{"formula": "InP", "sg": "F-43m", "case": "Ti on In's site at the coherent twin boundary on (111), a rotation twin, charge +1", "xc": "HSE06 on r²SCAN geometries (VASP)", "remark": "not checked against measurements; uncertain by about 0.005 eV from the potential step across the fault", "dopant segregation energy at the site closest to the fault plane, taken from the side of the polar fault with the lower dopant energy, negative values meaning segregation is favored [eV]": -0.025}
{"formula": "Ir", "sg": "Fm-3m", "case": "Ca on Ir's site at the intrinsic stacking fault on (111)", "xc": "PBEsol on r²SCAN geometries", "remark": "not checked against measurements", "E_seg at the site nearest the fault plane, negative for binding [eV]": -0.406}
{"formula": "Ru", "sg": "P6_3/mmc", "case": "Zn_Ru at the (0001) I2 stacking fault", "xc": "DFT-r2SCAN", "remark": "not checked against measurements; the reference site may not be converged", "E_seg at the site nearest the fault plane, negative for binding [eV]": -0.462}
{"formula": "Ge", "sg": "P6_3/mmc", "case": "As-on-Ge substitutional defect at the (0001)-plane I3 (T2) SF, net charge +1 e", "xc": "PBEsol on rescaled r²SCAN geometries (VASP)", "remark": "not checked against measurements", "E_seg at the site nearest the fault plane, negative for binding [eV]": -0.003}
{"formula": "aluminum antimonide (AlSb)", "sg": "F-43m", "case": "substitutional Sc on the Al site at the (111) intrinsic stacking fault, net charge 0 e", "xc": "HSE06 on r²SCAN geometries (VASP)", "remark": "not checked against measurements", "E_seg at the site nearest the fault plane, negative for binding [eV]": -0.068}
{"formula": "Zn substituting for one Co atom at a depth of 3.0 Å in Co/Si-terminated CoSi(100)", "xc": "r²SCAN+rVV10 on rescaled rev-vdW-DF2 geometries", "remark": "the same calculation in rev-vdW-DF2 missed its lab check on pure metals; the slab may have a lower magnetic state", "E_segr from a like site at 4.3 Å depth to this site (negative if exothermic) [eV]": -0.35}
{"formula": "Si-terminated IrSi(011) slab with one I atom substituted for Si in its uppermost atomic plane", "case": "lattice constants ordered b < a < c", "xc": "RPBE on rescaled rev-vdW-DF2 geometries", "remark": "the same calculation in rev-vdW-DF2 missed its lab check on pure metals; reference state: a whole plane shifted sideways, so it may depend on the slab's size", "E_segr from a like site at 4.5 Å depth to this site (negative if exothermic) [eV]": -3.28}
{"formula": "intermetallic RuAl", "sg": "Pm-3m", "case": "palladium on a ruthenium site at an antiphase domain boundary lying on (112), R = 1/2[11-1], after in-plane sliding away from the ideal structure", "xc": "RPBE on r²SCAN geometries", "remark": "not checked against measurements", "E_seg at the site nearest the fault plane, negative for binding [eV]": 0.752, "ΔE_seg (most favorable site near the fault, negative = segregation favored) [eV]": 0.314}
{"formula": "substitutional W (Si site, 2.6 Å deep) in Si-terminated RhSi(011) (MnP prototype)", "case": "lattice constants ordered b < a < c", "xc": "rev-vdW-DF2", "remark": "this method missed its lab check on pure metals; a whole plane shifted sideways, so it may depend on the slab's size; reference state: a whole plane shifted sideways, so it may depend on the slab's size", "E_segr from a like site at 4.2 Å depth to this site (negative if exothermic) [eV]": -0.53}
{"formula": "SiC", "sg": "P6_3mc", "case": "substitutional P on the Si site at the (5,3) triple Shockley stacking fault on the (0001) plane, 4H polytype, Zhdanov symbol read towards the Si-terminated face, charge state q = +1", "xc": "HSE06 on r²SCAN geometries (VASP)", "remark": "not checked against measurements; uncertain by about 0.01 eV from the potential step across the fault", "energy change on moving the guest from a bulk cubic site on its lower-energy side of the polar fault to the site nearest the fault plane (negative if bound) [eV]": 0.165, "energy change on moving the guest from a bulk cubic site on its lower-energy side of the polar fault to the lowest-energy site near the fault (negative if bound) [eV]": 0.097}
{"formula": "gallium nitride (GaN)", "sg": "P6_3mc", "case": "Zn substituting for Ga at an IDB*-type inversion domain boundary on (10-10), net charge -1 e", "xc": "HSE06 on r²SCAN geometries", "remark": "not checked against measurements", "E_seg at the site nearest the fault plane, negative for binding [eV]": -0.061}
{"formula": "Ag", "sg": "Fm-3m", "case": "substitutional Be on the Ag site at the (111) intrinsic stacking fault", "xc": "PBEsol on rescaled r²SCAN geometries (VASP)", "remark": "not checked against measurements", "E_seg at the site nearest the fault plane, negative for binding [eV]": -0.016}